{"compound": "Al5P3As2", "space_group": "C2, No. 5", "method": "PET-MAD-S 1.6 (machine-learned potential)", "cell volume per atom [Å³/atom]": 21.4}
{"compound": "HgGa4Sb4Te", "space_group": "R3m, No. 160", "method": "SevenNet-l3i5 (machine-learned potential)", "cell volume per atom [Å³/atom]": 31.0}